GFN1-xTB (tight binding) predicts that 8H-silicon carbide (+3% uniaxial strain along [1-100]) has an E_strained − E_unstrained of 10.84 meV/atom and a uniaxial stress (+ tensile, − compressive) of 10.23 GPa.